Computed values

[ωB97M-V//ωB97X-D3(BJ)] gas-phase protolysis Pt(CH3)3Cp + HCOOH → Pt(HCOO)(CH3)3 + CpH (remark: this method missed its lab check on transition metals' reaction enthalpies): reaction enthalpy ΔHr (298 K) = 48.7 kJ/mol, reaction Gibbs energy ΔrG at 100 °C and 1 bar = 48.5 kJ/mol, reaction Gibbs energy ΔrG at 200 °C and 1 bar = 48.1 kJ/mol, reaction Gibbs energy ΔrG at 300 °C and 1 bar = 47.6 kJ/mol, reaction Gibbs energy ΔrG at 400 °C and 1 bar = 47.1 kJ/mol
[PW6B95-D3(BJ)//ωB97X-D3(BJ)] the gas-phase ligand exchange GaH2(C2H5) + AlH3 → GaH3 + AlH2(C2H5) (remark: not checked against measurements): reaction enthalpy ΔHr (298 K) = -8.0 kJ/mol
[r2SCAN-D4//ωB97X-D3(BJ)] Ir(acac)(cod) + CH3CH2I → Ir(C2H5)(acac)(cod)I (gas phase, oxidative addition), acac: acetylacetonate, cod: 1,5-cyclooctadiene (remark: the same calculation in ωB97M-V missed its lab check on transition metals' reaction enthalpies): reaction enthalpy ΔHr (298 K) = -53.2 kJ/mol
[r2SCAN-D4//ωB97X-D3(BJ)] protonolysis reaction SiHF2CH3(g) + HF(g) → SiHF3(g) + CH4(g): reaction enthalpy ΔHr (298 K) = -149.6 kJ/mol